Simulation summary

gaseous NiMe2(cod), name: (1,5-cyclooctadiene)dimethylnickel by B2GP-PLYP-D3(BJ)//ωB97X-D3(BJ) (remark: not checked against measurements; spin-contaminated; an electronic state is unsure) -> first VDE of the corresponding monoanion 1.80 eV
(110) superlattice composed of the perovskites SrTiO₃ and CaTiO₃, 1 and 3 cation planes in turn, stress-free, space group Pcc2, pseudocubic axes a ≤ b by GGA-PBEsol (remark: not checked against measurements) -> lattice constant a 3.818 Å, b 3.818 Å, unit cell parameter c 3.877 Å, volume per f.u. 56.51 Å3, average M–X–M angle between connected octahedra 156.9 °, max. cell-angle deviation from 90° 0.1 °
diffusion of subsurface S toward the Si-terminated IrSi(011) surface, b < a < c, 1.3 × 10¹⁴ cm⁻² S, initial state the most stable site at 2.15–4.3 Å, final state the most stable site up to 2.15 Å deep by RPBE + harmonic transition-state theory on rescaled rev-vdW-DF2 geometries and vibrations (remark: not checked against measurements; a whole plane shifted sideways, so it may depend on the slab's size) -> decadic logarithm of the 200 °C rate coefficient in s⁻¹ -1.6, decadic logarithm of the 300 °C rate coefficient in s⁻¹ 1.0, decadic logarithm of the 400 °C rate coefficient in s⁻¹ 2.9
reaction cyclo[C(CHCH2)CHCHCHCH]* → cyclo[C(CCH2)CHCHCHCH]* + H* on Ni-terminated δ-Ni2Si(100) (axes b < a < c) precovered with 15.3 Si per nm², supercell area of 1.05 nm² by optB88-vdW//rev-vdW-DF2 (remark: the same calculation in rev-vdW-DF2 missed its lab check on clean surfaces' barriers; the surface itself rearranges; the barrier may be too high, as the path starts above the reactants' lowest state) -> ETS − E(separately adsorbed products) 1.36 eV
reaction Ru(chd)(CO)3* → Ru(cyclo[CH2CHCHCHCHCH])(CO)3* + H* on Ru(10-15) precovered with 1.2 chd per nm², 1.69 nm² cell, chd: 1,3-cyclohexadiene by harmonic transition-state theory on optB88-vdW//rev-vdW-DF2 (remark: the same calculation in rev-vdW-DF2 missed its lab check on clean surfaces' barriers; an adsorbed state may be short-lived; no saddle, as the path falls straight to the products; may be too fast, as any rise to the separated fragments isn't counted) -> log10 kf(200 °C) in s⁻¹ 11.0, log10 kf(300 °C) in s⁻¹ 11.4, log10 kf(400 °C) in s⁻¹ 11.6
the reaction 9/2 [Cu(iPr-amd)]2(g) + 9 [Al(CH3)2Cl]2(g) → Cu9Al4(s) + 9 Al(iPr-amd)Cl2(g) + 5 Al(CH3)3(g) + 21 CH3(g), iPr-amd: N,N'-diisopropylacetamidinate by ωB97M(2) with measured sublimation enthalpies and rev-vdW-DF2's formation energy of the solid (remark: the same calculation in ωB97M-V missed its lab check) -> ΔH_298K for the reaction 30.85 eV
bare m-HfO₂(001) surface, Si atom (in H5Si2; bonded to 2 H and Si, and to O of the surface) of reacted Si2H6 (split into H5Si2 (on Hf and O) and H (on Hf)), 0.95 nm⁻² coverage by r2SCAN+rVV10 (remark: the surface is metastable, as it has a lower form; other products may be lower) -> min. Si-H bond distance 1.49 Å, longest Si–H bond length 1.53 Å, internuclear distance of the silicon-silicon bond 2.34 Å, distance from adsorbate Si to the bonded surface O atom 1.65 Å, Δz above the uppermost heavy atom of the adsorbate-free surface 1.3 Å
amorphous In-Ga-O with In:Ga = 1:5, O atom (bonded to 1 In and 2 Ga; 2.88 Å from the defect) at interstitial H (charge +1; as a hydroxyl; nearest metals Ga at 2.3 Å, Ga at 2.5 Å, In at 2.5 Å, Ga at 2.6 Å and Ga at 3.0 Å) by LAK on r2SCAN geometries (remark: such values missed their lab check; a learned potential made the glass) -> ¹⁷O NMR quadrupolar coupling parameter C_Q 3.81 MHz
bare anatase TiO2(101), F atom (bonded to Xe) of intact adsorbed XeF2, coverage 0.86 per nm² by r2SCAN on r2SCAN+rVV10 geometries (remark: at best metastable, as a reacted form is lower) -> Bader charge on F in the ground state -0.56 e
wurtzite AlN, substitutional ruthenium impurity at the aluminum site (Ru_Al), charge +2, spin 1/2, about Cs symmetry, nucleus: N with 3 Al at 1.95 to 1.96 Å and 1 Ru at 1.96 Å, 1.96 Å from the atom with the most spin by DD-PBE0 on HSE06 geometries -> isotropic hyperfine parameter A_iso of ¹⁴N -0.01 MHz, axial part b of the ¹⁴N hyperfine interaction (A∥ = a_iso + 2b) 4.01 MHz, e²Qq/h (¹⁴N) 2.62 MHz, Voronoi spin population of the atom 0.053 electrons
4H-SiC in P6₃mc, substitutional arsenic impurity at the silicon site paired with a substitutional magnesium impurity at the silicon site (As_Si–Mg_Si), 4H polytype, charge +1, spin 1, on the hexagonal site of Si and the quasi-cubic site of Si, about Cs symmetry, nucleus: Mg with 4 C at 2.07 to 2.13 Å, part of the defect, 2.13 Å from the atom with the most spin by r2SCAN on HSE06 geometries (remark: the isotropic part lacks core polarization) -> isotropic part of the ²⁵Mg hyperfine tensor 4.61 MHz, ²⁵Mg axial hyperfine parameter b (A∥ = a + 2b) 1.60 MHz
β-Si₃N₄(0001) with 6.0 NH₂/nm² and 6.0 NH/nm², band of the Si-N stretch of NH bonded to Hf and Si (mixed with the motion of the slab's own bonds; twist of NH2 bonded to Hf and Si; 2 modes per cell) at the reacting site before the step N-Hf(NH2)(NMe2)2* + NH3 → N-Hf(NH2)2(NMe2)* + HNMe2 (earlier: Hf(NMe2)4 binds at N-H and loses NMe2 as HNMe2, then NH3 replaces the grafted group's NMe2 with NH2, releasing HNMe2), 1.5 nm² surface cell by GGA-PBEsol (remark: not checked against measurements; rough, from few k-points) -> infrared band strength per cell, summed over the two in-plane axes 260 km/mol